{"compound": "BHN(C(CH3)(NCH3))(CH3) adsorbate on the Cu(111) slab", "method": "rev-vdW-DF2", "shortest bond from adsorbate B to surface Cu [Å]": 2.06, "shortest bond from adsorbate H to surface Cu [Å]": 1.70, "shortest bond from adsorbate N to surface Cu [Å]": 2.05, "B-H bond length within the adsorbate [Å]": 1.29, "B-N bond length within the adsorbate [Å]": 1.46, "longest N-C bond length within the adsorbate [Å]": 1.48}